formula & method & adatom–O bond length (shortest) at the most stable site [Å] & adsorption height at the most stable site, measured from the clean surface's topmost atom [Å] & Bader charge at the preferred adsorption site [e] & absolute Hirshfeld spin moment of the adatom at its most stable site [μB] \\
\hline
W_1 on clean MgO(100) & r2SCAN+rVV10 & 2.01 & 2.15 & -0.14 & 3.69 \\